Formula  Space group  Case  Functional  Result  experiment
PdGa2  I4/mcm  -  PET-MAD-S 1.6 (machine-learned potential)  E_f -0.40 eV/atom  -
cyclohexasulfur (S)  -  at 1 GPa  r²SCAN+D3(BJ)  calculated energy gap 2.05 eV  S (native sulfur, Fddd) at ambient pressure: band gap = 2.6 eV (approximate)
Ag2ZnSiS4  I-4  ε_[110] = -0.8%, uniaxial  r²SCAN  lowest zone-centre optic mode frequency (negative when imaginary) 31.35 cm-1  -
Ga3BP3As  Amm2  -  GGA-PBEsol  calculated energy gap 0.67 eV  -